First-principles data

hydrogenated a-SiC containing 42 atom % H (Si40C44H60 supercell), reaction Si-CH3 + H2S → Si-SH + CH4 of one molecule with one Si-CH3 bond, at one 1.88 Å bond picked as typical, with the attacked Si bonded to 4 C, and the leaving C to 3 H and 1 Si at angles of 106°, 108° and 120° to the bond, at the transition state | r2SCAN+rVV10 (remark: the glass is a bond-switching model) | imaginary vibrational frequency with the remaining glass atoms frozen: 104 cm⁻¹ | internuclear distance r between the attacked silicon and the leaving carbon: 2.59 angstrom | internuclear distance r between the attacked silicon and the sulfur of the attacking molecule: 3.64 angstrom | separation between the incoming molecule's S and the transferred H: 2.33 angstrom | leaving C–transferred H separation: 1.14 angstrom
HfO2 in Pca21, #29, C substituting for O adjacent to Sc substituting for Hf, in its lowest form at each charge | HSE (remark: not checked against measurements) | change in defect formation energy at -1.5% volumetric strain under hydrostatic deformation, charge state -1, Fermi level at the VBM: 139 meV | change in defect formation energy at +1.5% volumetric strain under hydrostatic deformation, charge state -1, Fermi level at the VBM: -145 meV | E_form(ε_biax = -2%) − E_form(ε_biax = 0), (001) plane, q = -1, EF = EV: 63 meV | E_form(ε_biax = +2%) − E_form(ε_biax = 0), (001) plane, q = -1, EF = EV: -182 meV | change in defect formation energy at -1% strain under uniaxial stress along [100], charge state -1, Fermi level at the VBM: -85 meV | change in defect formation energy at +1% strain under uniaxial stress along [100], charge state -1, Fermi level at the VBM: 69 meV
CH3OH adsorbed on Ru(10-15) precovered with 1.8 acac per nm², 1.69 nm² cell, acac: acetylacetonate | optB88-vdW//rev-vdW-DF2 (remark: the same calculation in rev-vdW-DF2 missed its lab check on clean surfaces) | energy of adsorption (negative = exothermic): -1.43 eV
gas-phase dissociative ionization e⁻ + ZrCl2(NEtMe) → ZrCl2 + NEtMe⁺ (rearranged) + 2 e⁻ | CCSD(T)//ωB97X-D3(BJ) (remark: not checked against measurements) | thermochemical threshold at 0 K: 9.48 eV
amorphous Si3N4 surface with 4.3 F/nm² and 4.3 NH/nm², etch step (*N)3SiF + HF(g) + NH3(g) → (*N)2SiF2 + *NH + NH3(g) (HF breaking the Si-N back bond, with NH3 as the proton's relay), at the Si that starts bonded to F at 1.58, N at 1.73, N at 1.77 and N at 1.80 Å, whose 1.80 Å bond breaks, 1.16 nm² cell | r2SCAN+rVV10 (remark: not checked against measurements; one patch of a glass that a learned potential made; one site of one small amorphous model; the surface is metastable, as it has a lower form) | co-adsorption energy of the two reactant molecules (negative if bound): -1.42 eV
Si-O bond breaking by acid hydrolysis (H3O⁺, aqueous) in the Si(OH)F2-OSiH3 cluster model of SiO2, 2 further explicit waters, etchant at 1 mol/L, associative path | ωB97M-V/SMD//B3LYP-D4 (remark: this method missed its lab check; probably too high, as the hydronium must stay beside the bond) | electronic energy of the adduct (third intermediate) referenced to the infinitely separated reactants: -2.7 kJ/mol | electronic energy of the fourth saddle point (Si–O dissociation step) relative to the separated-reactant asymptote: 5.2 kJ/mol | electronic energy of the product complex relative to the isolated reactants: -7.9 kJ/mol
a 6-atom Ta cluster on α-cristobalite SiO2(101) with 2.4 OSiMe3 and 2.4 OH per nm², lowest form found, unreacted with the surface | GGA-PBEsol (remark: the same calculation in r2SCAN+rVV10 missed its lab check; may include a change of the surface itself; an atom lies within the surface; rests on an intact structure that is metastable against reacting with the surface) | excess energy per atom relative to the bulk metal: 3.11 eV | mean adsorption energy per atom relative to free atoms (positive = exothermic): 5.83 eV
amorphous InGaZnO4 with 6.9 OH/nm², band of the antisymmetric C-H stretch of CH2 bonded to C and N (2 modes per cell) at the reacting site before the step O-SiH2(NEt2)* + H2O → O-SiH2(OH)* + HNEt2 (earlier: SiH2(NEt2)2 binds at O-H and loses NEt2 as HNEt2), 1.2 nm² cell | rev-vdW-DF2 (remark: such values missed their lab check in r2SCAN+rVV10; one small patch, and a learned potential made the glass) | intensity-weighted band centre (harmonic): 2954 cm⁻¹